Task: estimate the r2SCAN+rVV10 result for TlSbSe2 (P-1).
Answer: bulk modulus 26 GPa

Q: What does GGA-PBE give for Lu3GaN (lutetium gallium nitride) (#221)?
A: The formation energy per atom is -1.0 eV atom⁻¹.

Task: estimate the PBEsol+U+V (U and V by linear response) result for Cs2MnFeCl6 (cesium manganese iron chloride) (#164) (element: Fe).
Answer: fundamental gap from Hubbard-corrected PBEsol (PBEsol+U+V) 3.69 eV

Q: What does r²SCAN give for Y2RhIn8 intermetallic (#123)?
A: The modulus of rigidity is 33.7 GPa and the Young's modulus of elasticity is 87 GPa.

Task: estimate the r²SCAN result for wolframite-type ScTaO4.
Answer: formation energy per atom -3.5 eV atom⁻¹

Task: estimate the r2SCAN+rVV10 result for CaSn(OH)6 (#146).
Answer: V/N 9 A^3/atom

Q: What does GGA-PBEsol give for TiRu2Zn intermetallic (#225)?
A: The net magnetization is 0.0 Bohr magnetons per atom.

Q: What does GGA-PBEsol give for ScVGe (scandium vanadium germanide) (#139)?
A: The calculated band-gap energy is 0.0 eV.

Q: What does r²SCAN give for Na3Fe4O8 (sodium iron oxide) (#81)?
A: The net magnetization is 0.1 Bohr magnetons per atom.

Task: estimate the r²SCAN result for KGaF4 (potassium gallium fluoride) (#63).
Answer: mass per unit volume 3.48 g/cm³, E_hull (compound itself excluded from the hull) -30 meV per atom and cohesive energy of the solid 4.23 eV atom⁻¹

Task: estimate the r²SCAN result for Na2Mn(SO4)F2 (P21/m).
Answer: mass per unit volume 2.89 g/cm³, E_hull (compound itself excluded from the hull) 75 meV per atom and cohesive energy of the solid 4.32 eV atom⁻¹

Task: estimate the GGA-PBE result for Ag3SrNb3O10 (Fmm2).
Answer: formation energy per atom -2.0 eV atom⁻¹

Q: What does r²SCAN give for LiYPdGe2 (lithium yttrium palladium germanide) (#119)?
A: The net magnetization is 0.0 Bohr magnetons per atom.

Task: estimate the r²SCAN result for HgCoMn2Se4 (mercury cobalt manganese selenide) (#31).
Answer: net magnetization 0.9 Bohr magnetons per atom

Q: What does GGA-PBE give for Ni6As (nickel arsenide) (#176)?
A: The maximum local magnetic moment is 0.39 Bohr magnetons, the μ_0M_s is 0.00 T, the absolute value of the spin polarization at E_F is 0.0 % and the ferromagnetic stabilization energy relative to the lowest competing magnetic order is 0.0 meV per magnetic atom.

Task: estimate the r2SCAN+rVV10 result for TlNO3 (#62).
Answer: formation energy per atom -0.6 eV atom⁻¹
Experiment gives TlNO3 (orthorhombic, Pnma) a formation enthalpy of -0.502 eV/atom (298 K).

Task: estimate the r2SCAN+rVV10 result for KEuCl3 (potassium europium chloride) (#148).
Answer: calculated direct band gap 1.23 eV

Q: What does HSE give for Cs2Si2S5 (#121)?
A: The calculated direct band gap is 4.45 eV.

Task: estimate the PBEsol+DMFT at 600 K result for MnHPO4 (#9) (double counting: following, kelvin: 600).
Answer: proportion of states on the magnetic ions at the poorer edge of the DMFT band gap, defined as 0 if the gap is absent or set by a broad band 0.0 % and DMFT average long-lived local moment per Mn atom 4.9 Bohr magnetons

Q: What does r²SCAN give for ZrNF (#166)?
A: The formation energy per atom is -2.8 eV atom⁻¹.

Q: What does r2SCAN+rVV10 give for KAs2Te (Pnma)?
A: The O2 uptake by weight in the first reaction step is 3.4 %.

Q: What does r²SCAN give for Ni2VReO6 (nickel vanadium rhenium oxide) (#146)?
A: The V/N is 10 A^3/atom.

Q: What does r2SCAN+rVV10 give for Be2MnN2 (I4/mmm)?
A: The mass per unit volume is 3.31 g/cm³, the E_hull (compound itself excluded from the hull) is 235 meV per atom and the cohesive energy of the solid is 4.99 eV atom⁻¹.

Q: What does r2SCAN0 give for KAsF6 (R-3m)?
A: The net magnetization is 0.0 Bohr magnetons per atom.

Task: estimate the r²SCAN result for MgZr2N3 (magnesium zirconium nitride) (#71).
Answer: modulus of rigidity 162 GPa and Young's modulus of elasticity 392 GPa

Task: estimate the r²SCAN result for BaBiRuO5 (barium bismuth ruthenium oxide) (#15).
Answer: calculated direct band gap 0.99 eV

Task: estimate the r²SCAN result for BaSr2Fe2N4 (barium strontium iron nitride) (#71).
Answer: mass per unit volume 4.73 g/cm³ and cohesive energy of the solid 4.45 eV atom⁻¹

Task: estimate the DD-r2SCANH result for KMgPO4·H2O (Pmn21).
Answer: calculated band-gap energy 9.6 eV

Task: estimate the HSE result for orthorhombic ZnSnN2 (Pna21).
Answer: formation energy per atom 0.0 eV atom⁻¹

Task: estimate the r2SCAN+rVV10 result for Eu2SiO3S (C2/m).
Answer: mass per unit volume 6.30 g/cm³, E_hull (compound itself excluded from the hull) 112 meV per atom and cohesive energy of the solid 5.95 eV atom⁻¹

Task: estimate the r2SCAN+D3 result for C2H4O2Se (#4).
Answer: formation energy per atom -0.4 eV atom⁻¹

Task: estimate the vdW-DF3-opt2 result for Sr3CdCl8 (strontium cadmium chloride) (#166).
Answer: mass per unit volume 3.17 g/cm³